Relaxed structures from a DFT study of interstitial H near the interface of Al2SiO5 on GaN(0001)

They can include metastable forms and reference structures, such as a clean host or a free molecule. Learned potentials proposed many of the starting structures, and made any amorphous part.

A periodic cell (Al30Ga75H5N75O76Si15, charge +1), relaxed in r2SCAN:
276
Lattice="11.4785 0 0 -0.4415 11.47 0 0.5053 -0.5656 23.5528" pbc="T T T"
N 10.298 7.855 0.048
N 3.575 0.946 0.068
N 0.471 1.667 0.051
N 2.699 3.985 0.073
N 8.075 5.567 0.064
N 1.014 10.149 0.055
N 9.376 10.877 0.059
N 4.085 9.407 0.18
Ga 8.463 0.744 0.489
Ga 5.379 1.51 0.51
Ga 7.575 3.744 0.543
Ga 3.62 7.533 0.535
Ga 10.688 3.013 0.636
Ga 4.511 4.528 0.581
Ga 1.418 5.308 0.628
Ga 9.879 6.012 0.606
Ga 6.703 6.84 0.627
Ga 5.907 9.879 0.603
Ga 2.232 2.229 0.702
Ga 0.595 8.339 0.666
Ga 8.932 9.082 0.699
Ga -0.345 11.389 0.717
Ga 2.727 10.663 0.777
N 8.465 0.7 2.467
N 5.391 1.457 2.486
N 7.598 3.753 2.506
N 4.51 4.516 2.545
N 3.617 7.582 2.523
N 5.856 9.894 2.547
N 2.287 2.215 2.622
N 10.69 2.992 2.581
N 1.427 5.314 2.574
N 9.827 6.05 2.558
N 6.724 6.825 2.574
N 0.563 8.349 2.592
N 8.944 9.107 2.616
N -0.352 11.389 2.632
N 2.736 10.651 2.669
Ga 6.716 0.207 3.186
Ga 3.643 0.971 3.247
Ga 8.911 2.481 3.171
Ga 5.835 3.246 3.166
Ga 2.749 4.02 3.203
Ga 11.142 4.779 3.214
Ga 8.047 5.536 3.18
Ga 4.946 6.304 3.175
Ga 1.885 7.077 3.24
Ga 10.271 7.825 3.23
Ga 7.164 8.601 3.22
Ga 4.084 9.352 3.207
Ga 9.342 10.906 3.222
Ga 0.522 1.714 3.257
Ga 0.971 10.124 3.286
N 6.718 0.195 5.138
N 8.923 2.473 5.125
N 5.833 3.243 5.12
N 8.048 5.535 5.134
N 4.946 6.303 5.128
N 3.63 0.952 5.186
N 0.535 1.704 5.198
N 2.742 4.003 5.155
N 11.143 4.77 5.156
N 1.869 7.075 5.18
N 10.267 7.838 5.173
N 7.159 8.603 5.162
N 4.073 9.361 5.157
N 0.977 10.13 5.214
N 9.361 10.899 5.165
Ga 11.563 -0.076 5.846
Ga 8.483 0.7 5.798
Ga 5.396 1.471 5.794
Ga 2.304 2.227 5.827
Ga 10.684 2.989 5.791
Ga 7.598 3.747 5.767
Ga 4.51 4.522 5.776
Ga 1.43 5.284 5.8
Ga 9.816 6.046 5.779
Ga 6.709 6.807 5.771
Ga 3.643 7.575 5.807
Ga 0.551 8.346 5.843
Ga 8.927 9.108 5.802
Ga 5.832 9.877 5.8
Ga 2.752 10.631 5.833
N 8.496 0.694 7.744
N 5.382 1.47 7.734
N 10.693 2.984 7.738
N 7.6 3.74 7.718
N 4.501 4.519 7.725
N 1.433 5.283 7.745
N 9.829 6.046 7.72
N 6.703 6.802 7.717
N 3.643 7.569 7.747
N 5.825 9.875 7.748
N 11.562 -0.088 7.805
N 2.299 2.213 7.788
N 0.565 8.361 7.79
N 8.931 9.099 7.751
N 2.745 10.622 7.792
Ga 8.05 5.54 8.312
Ga 6.716 0.203 8.351
Ga 3.638 0.931 8.413
Ga 0.518 1.705 8.402
Ga 8.933 2.48 8.377
Ga 5.821 3.257 8.366
Ga 2.75 4.013 8.396
Ga 11.149 4.766 8.361
Ga 4.943 6.287 8.404
Ga 1.888 7.064 8.399
Ga 10.272 7.829 8.375
Ga 7.155 8.583 8.362
Ga 4.067 9.333 8.431
Ga 9.344 10.872 8.433
Ga 0.987 10.143 8.48
N 8.07 5.55 10.238
N 6.708 0.228 10.273
N 8.943 2.491 10.337
N 5.811 3.268 10.31
N 11.163 4.757 10.311
N 1.896 7.058 10.33
N 10.306 7.816 10.313
N 7.144 8.567 10.298
N 3.635 0.921 10.38
N 0.499 1.694 10.364
N 2.738 4.008 10.362
N 4.936 6.264 10.36
N 4.065 9.302 10.382
N 9.305 10.857 10.409
N 0.976 10.171 10.496
Ga 5.4 1.469 10.937
Ga 2.284 2.208 10.886
Ga 7.594 3.796 10.854
Ga 9.827 6.041 10.858
Ga 6.715 6.781 10.893
Ga 5.843 9.881 10.886
Ga 8.437 0.714 10.965
Ga 10.693 3.007 10.977
Ga 4.499 4.512 11.04
Ga 1.43 5.302 10.957
Ga 0.582 8.323 10.955
Ga 8.904 9.019 11.013
Ga 11.482 -0.064 11.051
Ga 3.641 7.526 11.118
Ga 2.814 10.6 11.112
H 9.006 8.66 12.494
O 6.02 10.303 12.602
O 7.564 3.829 12.703
O 9.786 5.671 12.704
O 6.83 6.41 12.681
O 8.344 1.077 12.836
O 5.453 1.812 12.8
O 2.234 2.084 12.751
O 0.977 8.18 12.77
O 11.082 0.367 12.905
O 11.098 3.154 12.884
O 4.161 4.163 12.905
O 1.181 5.459 12.857
O 3.574 7.081 12.899
O 3.31 10.485 12.881
Al 7.11 2.257 13.409
Al 0.611 1.773 13.508
Al 11.14 4.83 13.478
Al 8.181 5.429 13.503
Al 3.866 2.246 13.596
Al 2.142 6.672 13.78
Al 9.504 0.177 13.886
O 8.137 10.09 14.037
Si 6.451 10.07 14.094
Si 0.556 8.831 14.193
Al 6.348 7.05 14.287
Si 4.273 4.774 14.432
O 1.334 10.222 14.44
Si 2.868 10.82 14.374
O 10.497 8.892 14.478
O 8.127 7.036 14.616
O 3.46 0.918 14.676
O 5.944 8.654 14.663
O 8.726 4.478 14.885
O 5.549 5.61 14.853
Al 8.839 8.628 14.851
O 6.462 -0.263 15.125
O 7.129 2.392 15.083
O 4.094 3.261 15.126
O 2.931 5.504 15.079
O 1.151 7.548 15.098
O 0.771 1.705 15.182
O 11.184 5.233 15.256
O 9.723 0.734 15.474
O 3.55 10.281 15.831
Si 9.754 4.748 16.018
Al 0.08 6.745 16.427
O 8.679 9.192 16.448
Al 5.591 -0.367 16.601
Al 1.046 0.806 16.565
Si 6.671 2.434 16.569
Al 3.616 2.369 16.705
O 5.304 1.513 16.826
O 10.089 3.36 16.854
O 1.749 3.485 16.93
Al 2.756 5.004 16.916
O 9.701 6.109 16.946
O 0.74 10.557 16.875
Al 9.49 1.392 16.997
O 6.59 3.884 17.22
O 2.673 0.96 17.299
O 1.445 6.139 17.4
Al 2.65 10.631 17.379
O 7.775 1.608 17.532
O 11.173 8.115 17.457
O 3.881 6.603 17.612
O 6.727 6.796 17.638
Al 11.706 3.235 17.692
O 3.977 3.855 17.732
O 6.552 10.138 17.718
Si 8.162 9.694 17.834
O 11.297 1.386 17.88
Si 0.393 9.414 17.987
Al 8.435 6.739 18.196
O 2.038 9.05 18.183
O 4.215 10.806 18.192
O 9.358 -0.291 18.261
Si 5.328 6.844 18.396
Al 2.388 7.3 18.377
Al 5.525 4.04 18.58
O 8.404 8.435 18.848
O 11.314 4.107 19.149
Al 10.756 0.147 19.248
O 4.964 8.29 19.164
Al 5.496 10.145 19.163
O 11.262 10.197 19.229
O 8.819 5.321 19.261
Al 7.537 1.723 19.38
O 9.16 2.547 19.46
O 5.387 5.581 19.473
O 6.182 2.792 19.636
Si 9.756 4.1 19.65
O 7.034 0.069 19.962
O 2.144 6.999 20.017
O 10.702 0.895 20.901
Al 4.621 8.258 20.946
O 5.378 9.912 21.039
O 6.366 7.455 21.242
O 1.83 -0.373 21.311
O 7.664 1.945 21.333
O 1.422 2.556 21.299
O 10.127 3.834 21.281
O 2.335 4.71 21.271
O 9.439 7.325 21.281
O 8.047 9.857 21.321
O 4.606 2.572 21.421
O 3.036 9.02 21.412
Al 9.444 2.146 21.518
Si 6.235 2.903 21.507
O 6.691 4.45 21.479
Al 5.684 5.843 21.529
O 0.367 6.053 21.455
Si 2.385 6.337 21.469
O 4.06 6.633 21.46
O 0.322 8.645 21.453
Si 6.742 10.769 21.471
Al 0.471 4.222 21.552
Al 7.942 8.128 21.633
Al 0.857 0.971 21.746
Al 3.053 3.193 21.781
Si 1.603 9.592 21.832
Si 10.921 7.336 21.851
H 4.003 0.334 22.603
H 8.549 5.01 22.597
H 9.887 10.245 22.592
H 4.4 9.122 22.778
N 7.158 -0.346 23.237
N 2.328 6.537 23.35
N 9.467 1.945 23.416
N 6.317 2.697 23.413
N 11.698 4.181 23.494
N 5.479 5.742 23.517
N 7.728 8.048 23.549

A periodic cell (Al30Ga75H5N75O76Si15, net moment 1 μB), relaxed in r2SCAN:
276
Lattice="11.4785 0 0 -0.4415 11.47 0 0.5053 -0.5656 23.5528" pbc="T T T"
N 0.484 1.685 0.049
N 1.024 10.13 0.017
N 3.6 0.931 0.056
N 2.723 3.984 0.092
N 8.092 5.591 0.109
N 10.325 7.858 0.057
N 7.257 8.66 0.108
N 9.404 10.895 0.079
N 5.028 6.334 0.177
N 1.898 7.077 0.212
Ga 8.467 0.737 0.51
Ga 5.385 1.534 0.524
Ga 10.689 3.023 0.629
Ga 7.578 3.762 0.561
Ga 9.912 6.032 0.627
Ga 5.837 9.87 0.584
Ga 2.833 10.56 0.591
Ga 2.262 2.211 0.687
Ga 4.508 4.533 0.658
Ga 1.442 5.262 0.719
Ga 6.781 6.886 0.744
Ga 3.696 7.599 0.715
Ga 0.585 8.37 0.723
Ga 8.984 9.104 0.731
Ga -0.296 11.394 0.697
N 8.485 0.7 2.492
N 5.409 1.47 2.503
N 7.612 3.763 2.532
N 2.306 2.209 2.621
N 10.699 2.993 2.587
N 4.52 4.519 2.612
N 9.848 6.057 2.592
N 5.853 9.902 2.555
N 2.772 10.629 2.566
N -0.323 11.393 2.625
N 1.443 5.288 2.661
N 6.761 6.835 2.666
N 3.654 7.592 2.66
N 0.568 8.358 2.651
N 8.97 9.117 2.654
Ga 6.729 0.208 3.183
Ga 3.653 0.939 3.202
Ga 0.539 1.716 3.243
Ga 8.924 2.481 3.175
Ga 5.852 3.245 3.189
Ga 2.764 3.998 3.245
Ga 11.151 4.772 3.24
Ga 8.08 5.535 3.219
Ga 4.977 6.303 3.237
Ga 7.179 8.635 3.239
Ga 4.097 9.381 3.237
Ga 9.375 10.916 3.227
Ga 1.892 7.074 3.272
Ga 10.285 7.832 3.266
Ga 1.019 10.14 3.26
N 6.733 0.195 5.146
N 8.936 2.474 5.134
N 5.85 3.243 5.144
N 3.642 0.943 5.164
N 0.549 1.706 5.194
N 2.759 3.995 5.193
N 11.15 4.767 5.184
N 8.065 5.534 5.17
N 4.966 6.301 5.183
N 1.879 7.075 5.216
N 10.277 7.84 5.208
N 7.17 8.616 5.187
N 4.085 9.374 5.188
N 1.003 10.139 5.207
N 9.381 10.903 5.176
Ga 11.584 -0.075 5.837
Ga 8.497 0.702 5.795
Ga 5.404 1.466 5.784
Ga 2.32 2.213 5.82
Ga 10.697 2.983 5.793
Ga 7.615 3.745 5.779
Ga 4.526 4.517 5.796
Ga 1.44 5.28 5.81
Ga 9.832 6.047 5.799
Ga 6.73 6.816 5.789
Ga 3.655 7.584 5.819
Ga 0.566 8.358 5.843
Ga 8.939 9.116 5.812
Ga 5.843 9.884 5.817
Ga 2.766 10.637 5.842
N 8.507 0.694 7.744
N 5.392 1.468 7.729
N 10.704 2.979 7.743
N 7.613 3.739 7.729
N 4.512 4.518 7.743
N 9.838 6.045 7.738
N 6.716 6.808 7.737
N 11.572 -0.089 7.801
N 2.311 2.206 7.786
N 1.439 5.282 7.755
N 3.652 7.578 7.762
N 0.575 8.369 7.795
N 8.937 9.1 7.762
N 5.832 9.875 7.768
N 2.757 10.625 7.802
Ga 6.727 0.204 8.345
Ga 8.058 5.54 8.318
Ga 3.652 0.932 8.411
Ga 0.529 1.701 8.395
Ga 8.944 2.478 8.376
Ga 5.834 3.252 8.36
Ga 2.755 4.008 8.386
Ga 11.155 4.762 8.36
Ga 4.952 6.293 8.402
Ga 1.896 7.066 8.393
Ga 10.281 7.831 8.371
Ga 7.163 8.589 8.377
Ga 4.073 9.339 8.45
Ga 9.354 10.872 8.426
Ga 0.999 10.149 8.476
N 8.072 5.55 10.243
N 6.723 0.226 10.264
N 8.951 2.49 10.335
N 5.824 3.265 10.302
N 11.16 4.75 10.307
N 1.898 7.056 10.323
N 10.312 7.811 10.307
N 7.145 8.572 10.317
N 3.652 0.925 10.374
N 0.508 1.69 10.359
N 2.736 4.005 10.351
N 4.939 6.27 10.355
N 4.063 9.308 10.413
N 9.309 10.849 10.401
N 0.988 10.178 10.485
Ga 5.421 1.466 10.922
Ga 2.294 2.205 10.87
Ga 7.602 3.794 10.854
Ga 1.425 5.3 10.934
Ga 9.829 6.039 10.854
Ga 6.715 6.78 10.892
Ga 0.586 8.329 10.933
Ga 5.848 9.889 10.901
Ga 11.486 -0.073 11.031
Ga 8.448 0.712 10.956
Ga 10.7 2.999 10.97
Ga 4.504 4.512 11.004
Ga 8.915 9.014 11.013
Ga 3.637 7.519 11.116
Ga 2.814 10.616 11.127
H 9.031 8.62 12.483
O 5.969 10.378 12.607
O 2.26 2.043 12.738
O 7.571 3.824 12.703
O 9.765 5.651 12.697
O 6.811 6.397 12.676
O 0.988 8.233 12.736
O 8.361 1.078 12.82
O 5.487 1.796 12.786
O 4.171 4.155 12.845
O 1.134 5.467 12.821
O 11.08 0.342 12.872
O 11.109 3.131 12.88
O 3.555 7.055 12.895
O 3.272 10.654 12.912
Al 7.137 2.251 13.413
Al 0.618 1.732 13.48
Al 3.899 2.225 13.53
Al 11.115 4.81 13.466
Al 8.163 5.438 13.498
Al 2.117 6.638 13.752
Al 9.511 0.163 13.866
O 8.131 10.079 13.968
Si 6.446 10.078 14.078
Si 0.56 8.841 14.173
Al 6.333 7.056 14.279
Si 4.276 4.759 14.377
O 10.497 8.913 14.45
Si 2.861 10.863 14.439
O 1.362 10.198 14.499
O 8.115 7.061 14.592
O 5.908 8.659 14.594
O 3.515 0.983 14.771
O 5.499 5.639 14.83
Al 8.838 8.644 14.826
O 8.634 4.53 14.921
O 4.204 3.229 15.026
O 2.842 5.343 14.981
O 1.131 7.519 15.029
O 0.819 1.548 15.118
O 7.182 2.359 15.088
O 6.502 -0.308 15.174
O 11.113 5.221 15.233
O 9.685 0.73 15.449
O 3.559 10.31 15.862
Si 9.686 4.758 16.043
Al 11.524 6.739 16.366
O 8.596 9.236 16.398
Al 3.822 2.143 16.46
Si 6.718 2.422 16.572
Al 1.103 1.036 16.685
Al 2.426 4.672 16.699
Al 5.21 10.993 16.667
O 5.411 1.418 16.819
O 1.344 3.323 16.916
O 9.931 3.381 16.893
Al 9.44 1.224 17.025
O 9.708 6.114 16.989
O 0.748 10.724 16.957
O 6.449 3.864 17.176
O 1.508 6.112 17.175
O 2.761 1.024 17.331
O 4.109 7.193 17.28
O 11.192 8.18 17.295
Al 2.643 10.676 17.418
O 3.788 3.754 17.481
O 7.789 1.644 17.582
Al 11.415 3.213 17.847
O 6.791 6.817 17.753
Si 8.138 9.675 17.826
O 6.525 10.103 17.774
O 11.188 1.381 17.947
Si 0.375 9.46 17.93
Al 2.529 7.356 17.996
O 2.002 9.063 18.121
O 9.334 -0.308 18.226
O 4.211 10.78 18.228
Al 8.47 6.762 18.29
Si 5.328 7.072 18.341
Al 5.291 4.036 18.469
O 8.502 8.472 18.839
O 4.989 5.652 19.196
O 11.189 10.13 19.21
Al 10.703 0.086 19.293
O 11.228 4.148 19.262
Al 5.447 10.113 19.269
Al 7.447 1.813 19.413
O 8.782 5.385 19.384
O 5.095 8.332 19.39
O 2.442 6.62 19.525
O 9.077 2.624 19.554
O 6.056 2.869 19.602
Si 9.69 4.165 19.814
O 7.047 0.122 19.967
Si 3.334 5.628 20.358
O 10.66 0.897 20.91
O 5.319 10.068 21.136
O 1.739 -0.389 21.297
O 1.408 2.601 21.307
O 11.513 5.98 21.299
O 9.363 7.437 21.345
O 2.925 8.976 21.262
O 7.567 2.01 21.357
O 10.065 3.812 21.407
O 2.293 4.815 21.401
O 6.387 7.512 21.439
Al 4.6 8.404 21.436
O 0.267 8.621 21.416
O 8.012 9.934 21.355
Al 9.384 2.143 21.535
O 4.568 2.421 21.496
Si 6.136 2.932 21.533
O 6.512 4.501 21.453
O 4.145 6.554 21.469
Si 6.713 10.863 21.506
Al 0.461 4.318 21.586
Al 0.845 1.004 21.738
Al 3.054 3.23 21.771
Si 10.873 7.316 21.822
Al 7.928 8.23 21.762
Si 1.548 9.553 21.774
Al 5.764 5.957 21.895
H 4.072 0.397 22.588
H 8.588 5.065 22.642
H 9.912 10.25 22.613
H 2.422 6.489 22.747
N 7.171 -0.303 23.285
N 9.45 1.942 23.437
N 6.306 2.744 23.454
N 11.724 4.202 23.54
N 4.633 8.73 23.488

A periodic cell (Al30Ga75H5N75O76Si15, net moment 1 μB), relaxed in r2SCAN:
276
Lattice="11.4785 0 0 -0.4415 11.47 0 0.5053 -0.5656 23.5528" pbc="T T T"
N 3.567 0.921 0.041
N 0.98 10.111 0.045
N 0.453 1.67 0.072
N 2.674 3.975 0.098
N 8.066 5.559 0.086
N 10.294 7.84 0.06
N 7.207 8.616 0.064
N 9.367 10.867 0.079
N 1.846 7.066 0.369
Ga 8.441 0.722 0.498
Ga 5.363 1.508 0.501
Ga 7.554 3.737 0.547
Ga 10.665 3.014 0.644
Ga 4.486 4.535 0.592
Ga 9.868 6.011 0.629
Ga 6.681 6.825 0.629
Ga 5.824 9.85 0.579
Ga 2.79 10.555 0.622
Ga 2.231 2.198 0.694
Ga 3.69 7.55 0.685
Ga 8.923 9.072 0.719
Ga -0.343 11.382 0.718
Ga 1.393 5.236 0.761
Ga 0.524 8.375 0.8
N 8.458 0.689 2.482
N 5.383 1.452 2.483
N 7.586 3.744 2.517
N 5.83 9.891 2.542
N 2.283 2.194 2.622
N 10.672 2.986 2.595
N 4.496 4.508 2.568
N 9.819 6.045 2.589
N 6.714 6.81 2.59
N 3.642 7.575 2.646
N 8.931 9.1 2.64
N 2.74 10.618 2.58
N -0.357 11.385 2.639
N 1.409 5.263 2.691
N 0.522 8.362 2.708
Ga 6.704 0.196 3.176
Ga 3.633 0.929 3.206
Ga 8.896 2.468 3.175
Ga 5.822 3.234 3.167
Ga 2.751 3.985 3.242
Ga 8.037 5.527 3.189
Ga 4.955 6.282 3.223
Ga 7.14 8.598 3.21
Ga 4.075 9.361 3.229
Ga 9.338 10.899 3.227
Ga 0.514 1.709 3.253
Ga 11.115 4.761 3.259
Ga 1.873 7.064 3.264
Ga 10.239 7.819 3.282
Ga 0.987 10.141 3.289
N 6.713 0.187 5.138
N 8.915 2.466 5.134
N 5.828 3.233 5.128
N 8.039 5.527 5.148
N 3.625 0.936 5.165
N 0.528 1.701 5.201
N 2.744 3.985 5.19
N 11.125 4.76 5.196
N 4.947 6.287 5.17
N 1.861 7.068 5.211
N 10.248 7.831 5.218
N 7.146 8.599 5.165
N 4.065 9.366 5.181
N 0.981 10.138 5.225
N 9.356 10.894 5.175
Ga 11.559 -0.079 5.846
Ga 8.475 0.695 5.798
Ga 5.387 1.46 5.783
Ga 2.302 2.207 5.826
Ga 10.675 2.976 5.802
Ga 7.591 3.74 5.771
Ga 4.511 4.507 5.796
Ga 1.424 5.273 5.807
Ga 9.802 6.038 5.802
Ga 6.708 6.805 5.784
Ga 3.639 7.573 5.811
Ga 0.546 8.349 5.842
Ga 8.91 9.109 5.811
Ga 5.826 9.875 5.805
Ga 2.751 10.631 5.845
N 8.492 0.692 7.748
N 5.379 1.466 7.729
N 10.69 2.978 7.749
N 7.598 3.737 7.724
N 4.502 4.513 7.742
N 9.822 6.042 7.738
N 6.704 6.803 7.73
N 11.556 -0.088 7.807
N 2.298 2.204 7.79
N 1.43 5.277 7.752
N 3.644 7.57 7.754
N 0.561 8.365 7.794
N 8.922 9.102 7.761
N 5.824 9.874 7.756
N 2.745 10.624 7.802
Ga 8.044 5.536 8.32
Ga 6.713 0.202 8.35
Ga 3.64 0.931 8.416
Ga 0.517 1.701 8.404
Ga 8.929 2.477 8.38
Ga 5.822 3.249 8.367
Ga 2.747 4.008 8.393
Ga 11.146 4.762 8.362
Ga 4.944 6.287 8.404
Ga 1.887 7.062 8.387
Ga 10.266 7.83 8.368
Ga 7.15 8.585 8.373
Ga 4.066 9.334 8.435
Ga 9.341 10.872 8.436
Ga 0.985 10.148 8.474
N 8.068 5.551 10.243
N 6.711 0.229 10.272
N 8.944 2.492 10.339
N 5.817 3.265 10.31
N 11.162 4.758 10.31
N 1.898 7.06 10.315
N 10.301 7.818 10.303
N 7.141 8.572 10.308
N 3.642 0.927 10.379
N 0.502 1.697 10.365
N 2.739 4.01 10.359
N 4.94 6.267 10.359
N 4.065 9.308 10.387
N 9.306 10.857 10.415
N 0.979 10.184 10.483
Ga 5.407 1.468 10.939
Ga 2.289 2.212 10.881
Ga 7.597 3.797 10.858
Ga 1.43 5.307 10.943
Ga 9.826 6.045 10.853
Ga 6.715 6.784 10.897
Ga 0.58 8.331 10.92
Ga 5.842 9.886 10.896
Ga 11.485 -0.062 11.05
Ga 8.438 0.714 10.967
Ga 10.695 3.009 10.974
Ga 4.503 4.512 11.024
Ga 8.905 9.018 11.017
Ga 3.638 7.529 11.105
Ga 2.812 10.607 11.11
H 9.01 8.628 12.489
O 6.026 10.334 12.605
O 2.251 2.088 12.745
O 7.572 3.837 12.706
O 9.787 5.671 12.696
O 6.848 6.425 12.683
O 0.983 8.223 12.714
O 8.36 1.089 12.832
O 5.471 1.811 12.801
O 1.183 5.471 12.838
O 11.096 0.375 12.9
O 11.108 3.16 12.874
O 4.188 4.162 12.886
O 3.583 7.092 12.884
O 3.337 10.557 12.872
Al 7.126 2.263 13.411
Al 0.624 1.782 13.5
Al 11.145 4.837 13.464
Al 8.19 5.438 13.507
Al 3.883 2.251 13.582
Al 2.168 6.653 13.768
Al 9.521 0.193 13.886
O 8.162 10.101 13.999
Si 0.58 8.853 14.144
Si 6.477 10.085 14.091
Al 6.378 7.067 14.293
Si 4.316 4.775 14.41
O 10.522 8.916 14.447
O 1.372 10.227 14.419
Si 2.896 10.847 14.377
O 8.155 7.061 14.611
O 5.958 8.669 14.647
O 3.476 0.949 14.697
O 5.583 5.616 14.833
Al 8.868 8.653 14.838
O 8.711 4.506 14.905
O 2.953 5.473 15.029
O 1.171 7.56 15.025
O 6.514 -0.261 15.144
O 7.163 2.401 15.082
O 4.151 3.263 15.105
O 0.792 1.73 15.166
O 11.168 5.256 15.225
O 9.729 0.763 15.467
O 3.593 10.307 15.817
Si 9.755 4.768 16.027
Al 0.085 6.773 16.359
O 8.663 9.258 16.41
Al 5.674 -0.391 16.642
Al 1.094 0.917 16.593
Si 6.724 2.445 16.573
Al 3.743 2.332 16.662
O 5.372 1.501 16.821
O 0.769 10.658 16.841
O 10.08 3.389 16.87
O 1.666 3.517 16.948
Al 2.733 4.955 16.861
Al 9.509 1.353 17.021
O 9.734 6.128 16.959
O 6.599 3.893 17.214
O 1.516 6.2 17.209
O 2.729 1.021 17.308
O 11.202 8.185 17.328
Al 2.69 10.695 17.355
O 7.802 1.617 17.542
O 4.009 6.635 17.489
Al 11.66 3.271 17.747
O 3.978 3.845 17.678
O 6.783 6.786 17.69
O 6.564 10.144 17.746
Si 8.177 9.709 17.826
O 11.304 1.415 17.899
Si 0.425 9.464 17.901
Al 2.519 7.385 18.094
O 2.074 9.103 18.061
O 9.39 -0.276 18.24
Al 8.475 6.751 18.232
O 4.241 10.824 18.191
Si 5.365 6.907 18.426
Al 5.517 4.074 18.563
O 8.482 8.461 18.82
O 11.295 4.103 19.218
O 5 8.304 19.179
Al 5.449 10.052 19.199
O 11.303 10.204 19.174
Al 10.779 0.14 19.257
O 8.825 5.332 19.291
Al 7.516 1.736 19.394
O 9.137 2.558 19.483
O 5.361 5.602 19.478
O 6.164 2.82 19.628
O 2.083 6.863 19.619
Si 9.735 4.105 19.71
O 7.065 0.079 19.961
O 10.682 0.893 20.905
Si 2.407 6.409 21.069
O 5.316 10.012 21.073
O 2.286 4.769 21.242
O 1.732 -0.385 21.337
O 7.624 1.975 21.349
O 1.396 2.587 21.335
O 10.08 3.802 21.334
O 11.599 5.996 21.314
O 9.335 7.336 21.341
O 2.888 9.006 21.292
O 8.004 9.865 21.349
O 4.573 2.663 21.417
O 4.006 6.675 21.43
O 6.304 7.517 21.359
O 0.194 8.647 21.426
Al 9.409 2.128 21.532
Si 6.208 2.951 21.509
O 6.666 4.496 21.485
Al 5.636 5.887 21.478
Si 6.715 10.807 21.477
Al 0.428 4.258 21.563
Al 4.569 8.438 21.571
Al 7.882 8.156 21.72
Al 0.828 0.996 21.768
Al 3.014 3.262 21.798
Si 10.844 7.308 21.838
Si 1.493 9.558 21.812
H 4.012 0.349 22.573
H 8.547 5.012 22.618
H 9.882 10.224 22.613
H 2.2 6.626 22.876
N 7.147 -0.336 23.256
N 9.446 1.928 23.431
N 6.289 2.708 23.421
N 11.692 4.191 23.525
N 5.453 5.736 23.529
N 4.597 8.735 23.519
